First-principles data

We ran PBEsol at r²SCAN's lattice on substitutional P on the Al site in corundum (alumina) (defect charge -4, C1 point symmetry) and found that its defect bond length d_P-O (shortest) is 1.833 Å.